Simulation summary

DFT-PBEsol run on CoCu2Al3 (space group P3m1, no. 156) finished: DOS near EF (about ±0.4 eV) = 0.484 states/eV per atom, spin polarization near the Fermi level = -12.96 %, largest on-site spin moment = 0.600 μB
EAM (force field) run on Ni7Cu2 (space group P-62m, no. 189) finished: c44 = 29.88 GPa, Poisson's ratio (Hill) = 0.358, polycrystalline longitudinal sound velocity = 5.019 km/s, shear sound speed (polycrystalline) = 2.358 km/s, Debye temperature (elastic) = 351.4 K
PBEsol+DMFT run on IrCo7 (space group Fm-3m, no. 225) finished: max. long-lived d moment (PM state) = 0.786 μB, maximum short-time (τ = 0) d-shell moment = 1.622 μB
hybrid DFT (HSE06) run on MgO3 (space group Aea2) finished: computed band-gap energy = 5.37 eV